First-principles data

Within DD-RSH-CAM, Al2GaO7P (space group Cm) is found to have a calculated band-gap energy of 9.1 eV.